Formula & Symmetry & Theory & Calculated band-gap energy [eV] \\
\hline
YAgW2O8 & C2/m & HSE & 4.61 \\